First-principles data

## vacant O site near the junction of SiO2 with the (110) surface of Si, 5.0 Å into the amorphous SiO2 from interface 1, total charge 0, reaction: Si-Si + H2 → Si-H + H-Si
r2SCAN+rVV10 results
remark: one path at one site in one model; not checked against measurements
formation energy of the initial state from the neutral site and gas-phase H2: 0.01 eV
ETS − E(site⁰) − E(H2, gas): 2.05 eV
final-state energy, EFS, with the bare neutral site and H2 in the gas phase as the energy zero: -0.51 eV

## wurtzite GaN in P63mc, Be on Ga's site next to Zn on Ga's site, charge -1, spin 1/2, about C1 symmetry, nucleus: Ga with 4 N at 1.93 to 1.96 Å, 1.96 Å from the atom with the most spin
DD-PBE0 on HSE06 geometries results
remark: the isotropic part lacks core polarization
A_iso(⁶⁹Ga): -90.6 MHz
⁶⁹Ga anisotropic hyperfine parameter b (A∥ = a + 2b): 2.57 MHz

## hexagonal boron nitride, Be_{B}-Be_{B}, at the measured lattice, charge -1, spin 1/2, about C2 symmetry, nucleus: B with 3 N at 1.41 to 1.44 Å, 1.41 Å from the atom with the most spin
DD-PBE0 on HSE06 geometries results
isotropic ¹¹B hyperfine coupling constant: -24.2 MHz
axial part b of the boron-11 hyperfine tensor (where A∥ = a + 2b): 3.39 MHz
boron-11 quadrupole coupling constant (QCC): 3.91 MHz
net unpaired spin inside the atomic Voronoi polyhedron: 0.007 electrons

## monoclinic hafnium dioxide, Sn_{Hf}-Li_{i}, charge 0, spin 1/2, about C1 symmetry, nucleus: Li with 5 O at 1.84 to 2.22 Å, 1 Sn at 2.40 Å and 2 Hf at 2.66 to 2.82 Å, part of the defect, 2.4 Å from the atom with the most spin
DD-PBE0 on HSE06 geometries results
remark: this charge is never the stable one
⁷Li Fermi contact coupling A_iso: 6.94 MHz
dipolar HFCC A_dip of ⁷Li (A∥ = A_iso + 2A_dip): 1.83 MHz
⁷Li quadrupolar coupling constant CQ: 0.18 MHz
net unpaired spin inside the atomic Voronoi polyhedron: 0.024 electrons

## complex of TiH3F with SiH3F formed when TiH2F2 and SiH4 exchange ligands in the gas phase, singlet state
ωB97X-D3(BJ) results
Mayer bond order of the longer additional Ti-H bond between the two reactants: 0.24
Hirshfeld charge of the first reactant fragment: -0.22 e

## the Σ5 (310)[001] symmetric tilt grain boundary in fcc Cu, pulled along its normal at 0 K with the lateral lattice held, 40-site bicrystal 3.6 Å across at its narrowest with boundaries 12 Å apart, 520 eV cutoff, strain counted from the clean bicrystal's length, tension positive
DFT-PBEsol results
normal stress σ at a strain of 16.5%: 18.5 GPa

## amorphous In-Zn mixed oxide with a molar In-to-Zn ratio of 1:3, O atom (neighbours Zn at 1.99 Å (which has 4 O), Zn at 2.00 Å (4 O), Zn at 2.06 Å (4 O), In at 2.20 Å (4 O); 2.74 Å from the defect) at an O vacancy (charge +2; the missing O was bonded to 1 In and 3 Zn; nearest metals Zn at 2.3 Å, Zn at 2.3 Å, Zn at 2.5 Å, In at 2.5 Å and Zn at 3.1 Å)
DFT (r2SCAN) results
remark: not checked against measurements; a learned potential made the glass; includes a lasting rearrangement of the glass; without the cell's charged background, about 0.2 eV higher per unit of positive charge; with the core hole its sign may differ
ΔEB(O 1s, initial state) with respect to the pristine-film O average: 0.52 eV
defect-induced initial-state shift in the O 1s binding energy of the same atom: 0.46 eV

## pristine palladium (111) substrate, Ru atom (bonded to 7 C, and to 3 Pd of the surface) of intact adsorbed Ru(EtCp)2, adsorption density 0.95 nm⁻²
r2SCAN ΔSCF on r2SCAN+rVV10 geometries results
remark: not checked against measurements; partly dissociated, with a bond stretched by over 18%; less sure for a transition metal in a compound
core-level Ru 3d5/2 binding-energy shift (relative to Ru bonded to 10 C in gaseous Ru(EtCp)2, after adding the adsorbate-free surface's work function): -0.40 eV
initial-state part of the Ru 3d5/2 shift (relative to Ru bonded to 10 C in gaseous Ru(EtCp)2, after adding the adsorbate-free surface's work function): 2.47 eV
final-state (screening) part of the Ru 3d5/2 shift (relative to Ru bonded to 10 C in gaseous Ru(EtCp)2, after adding the adsorbate-free surface's work function): -2.87 eV